Calculations on substitutional gallium (Ga_Hf) near the interface in an amorphous HfO2-on-InGaZn4O7 stack, both layers amorphous (distance to interface 2 = 2.1 Å, in a-HfO2, O coordination number 8) with HISS (remark: one site in one model; a metastable level in HSE06; involves a charge at which the stack's own anions bond to each other; the same calculation in HSE06 missed its lab check) yield an E(+1/0) − EV, with EV of amorphous InGaZn4O7 of 3.00 eV. Calculations on C on O's site near the interface of amorphous Al2O3 on amorphous InGaZn4O7 (6.6 Å into the amorphous InGaZn4O7 from interface 1) with HISS (remark: one site in one model; the glass itself may hold the carrier; includes a wider rearrangement of the stack; an unsure charge correction; the same calculation in HSE06 missed its lab check) yield an E(+4/+2) − EV, with EV of amorphous InGaZn4O7 of 2.69 eV.